formula & case & method & remark & result \\
\hline
gaseous GeCl2(NHMe2) & name: dichloro(dimethylamine)germanium & ωB97X-D3(BJ) & - & ZPVE 2.693 eV \\
gaseous GeMe2(NH2)⁺ & singlet, cation of: amidodimethylgermanium & ωB97X-D3(BJ) & - & ZPVE 2.736 eV \\
gaseous SiCl(NCO)⁻ & doublet, anion of: chloro(isocyanato)silicon & ωB97X-D3(BJ) & - & ZPVE 0.387 eV; smallest harmonic wavenumber 37 cm^-1; maximum harmonic vibrational wavenumber 2350 cm^-1 \\
gaseous GeH3I & name: iodogermane & ωB97X-D3(BJ) & - & ZPVE 0.661 eV; smallest harmonic wavenumber 271 cm^-1; maximum harmonic vibrational wavenumber 2217 cm^-1 \\
gaseous TeCl(NH2) & name: amidochlorotellurium & ωB97X-D3(BJ) & - & ZPVE 0.745 eV; smallest harmonic wavenumber 174 cm^-1; maximum harmonic vibrational wavenumber 3684 cm^-1 \\
gaseous MoBr⁺ & quintet, cation of: molybdenum monobromide & ωB97X-D3(BJ) & - & ZPVE 0.021 eV; harmonic wavenumber (ω$_e$) 338 cm^-1 \\
gaseous AsH2(NEt2)⁺ & doublet, cation of: (diethylamino)arsine & ωB97X-D3(BJ) & the ion is at best metastable & ZPVE 4.245 eV \\
gaseous GeMeEt⁺ & doublet, cation of: ethyl(methyl)germanium & ωB97X-D3(BJ) & - & ZPVE 2.743 eV \\